* tetragonal CdHgMg2Te4 (space group I-4), biaxial ε∥ = -1.5%, (001) plane: PET-OMat-S (machine-learned potential) strain energy Es 1.783 meV atom⁻¹, mean in-plane stress σ∥ (positive = tensile) -0.550 GPa
* BiVCl6 (space group R-3), -2% uniaxial strain along [0001]: SevenNet-0 (machine-learned potential) strain energy Es 0.965 meV atom⁻¹, uniaxial stress σ (positive in tension) -0.564 GPa
* monoclinic copper germanium selenide (Cu2GeSe3) (space group Cc), +1% strain along the [100] axis, no transverse cell relaxation: PBEsol strain energy Es 0.707 meV atom⁻¹, uniaxial stress σ (positive in tension) 1.151 GPa
* monoclinic Br4HgPbTl2 (space group C2/m), biaxial ε∥ = -1%, (100) plane: SevenNet-l3i5 (machine-learned potential) (remark: doubtful: it relaxed to a cell whose proportions differ from the given one's by over 8%) strain energy Es 0.267 meV atom⁻¹, mean in-plane stress σ∥ (positive = tensile) -0.114 GPa
* HgCdSeTe (space group P3m1), +2.4% uniaxial strain along [1-100]: PBEsol strain energy Es 1.942 meV atom⁻¹, uniaxial stress σ (positive in tension) 0.918 GPa
* 4H-zinc monosulfide (space group P63mc), shear strain of +3.6% between the [0001] and [1-100] directions: Stillinger-Weber (force field) strain energy Es 1.710 meV atom⁻¹, shear stress component 0.794 GPa
* tetragonal KLaO6Sn2 (space group P4/mmm), uniaxial strain ε = -1.2% along [100]: r2SCAN strain energy Es 1.831 meV atom⁻¹, uniaxial stress σ (positive in tension) -3.371 GPa
* MAX-phase CGaTi2, uniaxial strain ε = +1.2% along [0001]: PET-OMAD-S (machine-learned potential) strain energy Es 1.343 meV atom⁻¹, uniaxial stress σ (positive in tension) 2.663 GPa
* orthorhombic nickel digermanide (NiGe2) (space group Cmce), biaxial ε∥ = +1%, (010) plane: r2SCAN (remark: doubtful) strain energy Es 2.003 meV atom⁻¹
* tetragonal zirconium orthogermanate (ZrGeO4) (space group I41/a), shear strain of +4.5% between the [100] and [001] directions: r2SCAN strain energy Es 5.316 meV atom⁻¹, shear stress component 3.573 GPa
* rhombohedral Cd4MgS4Te (space group R3m), +2.4% strain along the [0001] axis, no transverse cell relaxation: MACE-MPA-0 (machine-learned potential) strain energy Es 3.598 meV atom⁻¹, uniaxial stress σ (positive in tension) 1.736 GPa
* zincblende indium monophosphide (space group F-43m), shear strain of +6.75% between the [001] and [110] directions: GFN1-xTB (tight binding) strain energy Es 12.74 meV atom⁻¹, shear stress component 2.292 GPa